Computed values

Crystal  Space group  Functional  Remark  Formation energy from the elements [eV/atom]
Cs3RbAuI2Cl  Pm  DFT-PBEsol  -  -1.36
HfTa$_{2}$Ge$_{2}$Si$_{4}$  C222  DFT (r2SCAN)  -  -0.39
Cu$_{10}$CoNi  I4/mmm  DFT-PBEsol  -  0.05
VHfS$_{3}$Se  P3m1  MS2  doubtful: it includes the strain energy of another functional's geometry  -1.21
BaCuAl3  I4mm  DFT-PBEsol  -  -0.23
V2Pt3  I4/mmm  PET-OMat-S (machine-learned potential)  -  -0.55
BaPbSe$_{2}$  R$\bar{3}$m  PET-OMat-S (machine-learned potential)  -  -1.29
TiRuCN  R$\bar{3}$m  hybrid DFT (HSE06)  doubtful: it includes the strain energy of another functional's geometry  -0.32